Calculated properties

iron, (0001)-cut slab, t ≈ 8 Å, outermost Fe atoms replaced with Ag
functional: PBEsol+DMFT
largest lasting moment of a d shell in the paramagnet: 0.758 μB
largest instantaneous moment of a d shell: 1.959 μB
mass enhancement of the quasiparticles: 1.934

Ge3Nb3Sc2 in Amm2
functional: r2SCAN-L
density of states within about 0.4 eV of the Fermi level: 0.532 states/eV per atom

Cr3HfN6Ti2 in P3m1, neutral missing N atom (site 2 of 6), 48-atom supercell, elemental reference states
functional: r2SCAN
defect formation energy: 3.1 eV

BiI2O2Y in P4mm, atomically thin sheet, 3L
functional: r2SCAN+D3(BJ)
cleavage energy: 0.3 J/m2